DFT results

- a-HfO₂ with 6.7 F/nm², reaction C4H9S* → C4H8 + S* + H* at a full inhibitor layer of butanethiol (bound by BuSH + F* → C4H9S* + HF; 4.2 per nm²), 1.19 nm² cell: r²SCAN+rVV10 (remark: one patch of a glass that a learned potential made; the slab has a lower form) Bader partial charge on the reacting O atom in the transition-state structure -1.31 e, Bader partial charge on the reacting S atom in the transition-state structure -0.98 e, Bader partial charge on the reacting H atom in the transition-state structure 0.47 e